Simulation summary

crystal; space group; system; functional; remark; result
gallium monoarsenide; -; Fe interstitial, N↑ − N↓ equivalent to 4 μB at q = +2 and 3 μB at q = +1, higher-lying local minimum at q = +2; DFT (r2SCAN); "one charge would lose its carrier to a band; this method missed its lab check"; "(2+/+) CTL above the VBM -0.21 eV; (2+/+) CTL below the CBM 1.17 eV"
hexagonal lanthanum sesquioxide; #164; C substitutional on O, N↑ − N↓ equivalent to 1 μB at q = +5 and 0 μB at q = +4, higher-lying local minimum at q = +4; hybrid DFT (HSE06); "one charge is never the lowest (negative U); an unsure charge correction"; "(5+/4+) CTL above the VBM 2.48 eV; (5+/4+) CTL below the CBM 2.76 eV"
rhombohedral barium metatitanate; -; La substitutional on Ti; r2SCAN with HSE06 band edges; "less sure for a partly filled d or f shell; the host's gap is unsure; this method missed its lab check"; "(+/-) CTL above the VBM 0.77 eV; (+/-) CTL below the CBM 3.19 eV"
3C-carborundum; -; Au substitutional on Si, net magnetization 1 μB (q = +2), 2 μB (q = +1); DFT (r2SCAN); "one charge would lose its carrier to a band; this method missed its lab check"; "(2+/+) CTL above the VBM -0.08 eV; (2+/+) CTL below the CBM 1.80 eV"
added Rh atom in a-Si2N2O; -; averaged over the lowest-energy site in each cell; r2SCAN+rVV10 on r2SCAN geometries; "not checked against measurements; a learned potential made the glass; the guest binds to a flaw of the glass in some cells"; "(2+/+) CTL above the VBM 0.06 eV; (+/0) CTL above the VBM 0.71 eV; (0/-) CTL above the VBM 1.66 eV"
HfZrO4; P21; Re on Zr's site, an ordered alloy; r2SCAN with HSE06 band edges; "spin-orbit coupling matters here, and is left out; less sure for a partly filled d or f shell; a charge may not be stable; the host's gap may be too narrow"; "(-/2-) CTL above the VBM 4.64 eV; (-/2-) CTL below the CBM 1.06 eV; (2-/3-) CTL above the VBM 4.73 eV; (2-/3-) CTL below the CBM 0.97 eV"
β-trisilicon tetranitride; -; pair made of a Hf substitutional on Si and a Mg substitutional on Si, N↑ − N↓ equivalent to 1 μB at q = +1 and 0 μB at q = 0, higher-lying local minimum at q = 0; HISS; this method missed its lab check; "(+/0) CTL above the VBM 0.66 eV; (+/0) CTL below the CBM 5.96 eV"
rhombohedral yttrium oxide fluoride; -; Be substitutional on Y; hybrid DFT (HSE06); "a charge may not be stable; the carriers may be the host's own; the host's gap may be too narrow; not checked against measurements"; "(3+/2+) CTL above the VBM 1.11 eV; (3+/2+) CTL below the CBM 5.53 eV; (2+/+) CTL above the VBM 1.14 eV; (2+/+) CTL below the CBM 5.50 eV"
Ni_P point defect in unsupported 1L black phosphorus; -; -; r2SCAN+rVV10 + SOC; such values missed their lab check; "(0/-) CTL above the VBM 0.63 eV; (0/-) CTL below the CBM 0.40 eV; (0/-1) charge transition level relative to the vacuum level -4.57 eV"
boron nitride; #216; Pd interstitial; G0W0@r2SCAN + r2SCAN relaxation energies; "a lower state may be missing; not converged with the cell's size; less sure for a partly filled d or f shell; the host's gap may be too narrow; not checked against measurements"; (0/2-) CTL above the VBM 5.26 eV
amorphous SiOCN with 11% H and one added Ag atom; -; averaged over the lowest-energy site in each cell; r2SCAN+rVV10 on r2SCAN geometries; "not checked against measurements; the glass is a bond-switching model"; (+/-) CTL above the VBM 2.48 eV
α-quartz silicon(IV) oxide; -; pair made of a C substitutional on O and an O monovacancy, N↑ − N↓ equivalent to 1 μB at q = +3 and 0 μB at q = +2, higher-lying local minimum at q = +2; DFT (r2SCAN); "one charge is never the lowest (negative U); a lower electronic state was found; the pair isn't bound at some charges; an unsure charge correction; this method missed its lab check"; "(3+/2+) CTL above the VBM 1.43 eV; (3+/2+) CTL below the CBM 5.18 eV"
magnesium aluminium oxide spinel; #227; Ag interstitial; r2SCAN with HSE06 band edges; "a lower state may be missing; less sure for a partly filled d or f shell; a charge may not be stable; an unsure finite-size correction; the carriers may be the host's own; the host's gap may be too narrow"; "(4+/3+) CTL above the VBM 0.07 eV; (4+/3+) CTL below the CBM 7.11 eV"
B-Nb2O5; C2/c; Co on Nb's site; hybrid DFT (HSE06); "less sure for a partly filled d or f shell; the host's gap is unsure; this method missed its lab check"; "(3+/2-) CTL above the VBM 1.49 eV; (3+/2-) CTL below the CBM 2.59 eV; (2-/3-) CTL above the VBM 2.27 eV; (2-/3-) CTL below the CBM 1.81 eV"
rhombohedral Bi2Se3; R-3m; Cu on Bi's site; r2SCAN+rVV10 with HSE06 band edges + a polaron self-interaction correction; "spin-orbit coupling matters here, and is left out; less sure for a partly filled d or f shell; this method missed its lab check"; "(-/2-) CTL above the VBM 0.15 eV; (-/2-) CTL below the CBM 0.66 eV"
Ni_ads on free-standing monolayer puckered SnS; -; -; r2SCAN+rVV10 + SOC; "the same atoms are lower as another defect; such values missed their lab check"; "(+/0) CTL above the VBM 0.50 eV; (+/0) CTL below the CBM 1.29 eV; (+1/0) charge transition level relative to the vacuum level -4.47 eV"
sphalerite (zinc monosulfide); -; P substitutional on Zn; hybrid DFT (HSE06); "a charge may not be stable; the host's gap may be too narrow"; "(-/2-) CTL above the VBM 3.23 eV; (-/2-) CTL below the CBM 0.15 eV"
self-trapped holes (a peroxide at charge +2) in amorphous In-Ga-Zn oxide (In:Ga:Zn = 2:3:1); -; sites at the valence band top, averaged; HISS; "a learned potential made the glass; not checked against measurements, and a related check on crystals missed"; (2+/0) CTL above the VBM 1.47 eV